Calculated properties

WTi2O6 (space group P-31m), (10-10) surface, 17.2 Å film / HSE06 / computed band gap: 0.00 eV
ordered Ba0.5Sr0.5Ag2SnS2Se2 (space group P2, no. 3) / r2SCAN / computed band gap: 0.52 eV